Simulation summary

With LDA, we obtain for TaMoS3Se (space group P3m1) (remark: doubtful: it includes the strain energy of another functional's geometry) a formation energy of -1.07 eV/atom.
With PBEsol, we obtain for Fe2Co5Pt3 (space group P3m1, trigonal) a formation energy of 0.11 eV/atom.
Calculations on WMo3S8 (space group Pmm2, orthorhombic) with r²SCAN+rVV10 yield a formation energy of -1.04 eV/atom.
Calculations on LuYAl2O6 (space group I-42m, tetragonal) with SevenNet-l3i5 (machine-learned potential) yield a formation energy of -3.27 eV/atom.
Calculations on CdZnSn4O10 (space group Amm2) with MACE-MPA-0 (machine-learned potential) yield a formation energy of -1.65 eV/atom.
With MS2, we obtain for Cs2PbSnBr6 (space group P4/mmm) (remark: doubtful: it includes the strain energy of another functional's geometry) a formation energy of -1.36 eV/atom.
With PBEsol, we obtain for TaVMo2P4 (space group Pmm2, orthorhombic) a formation energy of -0.85 eV/atom.
Calculations on chalcopyrite lithium indium ditelluride with PBE yield a formation energy of -0.64 eV/atom.
With MACE-MPA-0 (machine-learned potential), we obtain for SnS2O6 (space group Pa-3) a formation energy of -1.44 eV/atom.
Calculations on VGe2Sb (space group P3m1, trigonal) with rev-vdW-DF2 yield a formation energy of 0.30 eV/atom.
Calculations on Pb4Sn2Bi2O13 (space group Imm2, orthorhombic) with PBE yield a formation energy of -1.26 eV/atom.
Calculations on MgCuOS (space group Pmmm) with MACE-MPA-0 (machine-learned potential) yield a formation energy of -0.81 eV/atom.
With PET-OMat-S (machine-learned potential), we obtain for ZrIrCo5Ge6 (space group Cmm2, orthorhombic) a formation energy of -0.33 eV/atom.
With PET-OMat-S (machine-learned potential), we obtain for ZrNbGeSi (space group R3m, rhombohedral) a formation energy of -0.47 eV/atom.
Calculations on AlCu (space group Pm-3m) with MACE-MPA-0 (machine-learned potential) yield a formation energy of -0.15 eV/atom. Experimentally, AlCu (C2/m) has a formation enthalpy of -9.8 kcal/mol (298 K).
Calculations on Co2RuPd2Si5 (space group P4mm, tetragonal) with PBEsol yield a formation energy of -0.46 eV/atom.